DFT results

crystal, space group, method, electron effective mass [m0]
BaNd2O4, Pnma, r2SCAN, 0.73
rubidium lithium calcium chloride (Rb2LiCaCl5), No. 36, r2SCAN+rVV10, 1.10
dysprosium silver selenide (DyAgSe2), No. 19, r2SCAN, 0.87
C13H10BrN3O2, P-1, r2SCAN+rVV10, 7.00
Cu2HgSiSeS3, No. 8, r2SCAN, 0.18
Fr2HgPo2, No. 12, r2SCAN+rVV10, 0.25
cesium silver indium bromide (CsAgIn2Br8), No. 147, r2SCAN+rVV10, 0.38
potassium gallium iodide (K2GaI3), No. 71, r2SCAN+rVV10, 0.43
cesium rubidium ruthenium oxide (Cs2Rb2RuO4), No. 12, r2SCAN, 9.60
SrLaCuS3, Cmcm, r2SCAN, 0.75
potassium nickel palladium fluoride (K2NiPd3F12), No. 1, r2SCAN+U, 5.00
Sr4SbAsO, I4mm, r2SCAN+rVV10, 0.29
Li2UGeSe4, P2/m, r2SCAN, 5.60
samarium nickel antimonide (SmNiSb), No. 216, r2SCAN, 0.68
K2WCl6, C2/m, r2SCAN+U+rVV10, 5.30
lead protactinium vanadium oxide (PbPaVO5), No. 15, r2SCAN, 2.00